First-principles data

Q: What does PBEsol give for Pt6CoMn (No. 25)?
A: The ρ is 18.59 g/cm3, the mean nearest-neighbour (NN) spacing is 2.689 Å, the lattice parameter along the a axis is 4.464 Å, the cell parameter along the b axis is 5.425 Å, the unit cell dimension c is 4.739 Å and the average nearest-neighbor distance at the 12-coordinate Pt site is 2.728 Å.

Task: estimate the PBE+D3(BJ) result for BiSb3Te6 (No. 8) (under biaxial strain of +2% in the (001) plane).
Answer: lattice parameter along the a axis 15.53 Å, cell parameter along the b axis 4.340 Å, unit cell dimension c 9.446 Å, ρ 7.015 g/cm3, mean nearest-neighbour (NN) spacing 2.921 Å and smallest first-neighbour distance of antimony 2.880 Å

Task: estimate the PBEsol result for Cu3Ni (No. 65) (under 3 GPa).
Answer: average volume per atom 11.0 Å³/atom

Q: What does PBE give for La2TiScO6 (R-3)?
A: The magnetic moment is 0.10 μ_B/atom.

Q: What does r2SCAN give for V2FeSr3O9 (No. 164)?
A: The magnetic moment is 0.27 μ_B/atom.

Q: What does PBEsol give for VTaLi2O6 (No. 146) (uniaxially strained by +1% along [0001])?
A: The computed energy band gap is 2.40 eV.

Q: What does LDA give for YSc2In3N6 (I4mm) (remark: doubtful: it includes the strain energy of another functional's geometry)?
A: The energy difference ΔE with respect to the P4mm arrangement having 40% dissimilar-atom pairs is -5.535 meV per atom.

Task: estimate the rSCAN result for WReS4 (P-6m2).
Answer: computed energy band gap 0.00 eV

Task: estimate the GW (G₀W₀@PBE) result for wurtzite GaN (P63mc).
Answer: computed lowest direct band-gap energy E_dir 2.621 eV
Measurements on GaN (P63mc) find a band gap of 3.44 eV (hexagonal, 298 K).

Q: What does WC give for ordered Si0.5Ge0.5 (No. 8)?
A: The computed energy band gap is 0.51 eV.
In experiments on Si0.5Ge0.5 (alloy, amorphous), the optical gap is 1.43 eV (film, hydrogenated a-Si,Ge:H, about 50 at.% Ge, magnetron sputtered, Tauc plot).

Q: What does PBEsol give for Y2RhZn (P4/mmm) (+3% biaxial strain in the (001) plane, other dimensions held) (remark: doubtful)?
A: The mean Fermi velocity ⟨vF⟩ is 4.373 10⁵ m/s.

Task: estimate the PBEsol result for a two-dimensional crystal of ordered WS0.5Se1.5 (εyy = +1.6%, other strain components zero, y in-plane and ⊥ shortest lattice vector).
Answer: computed energy band gap 1.62 eV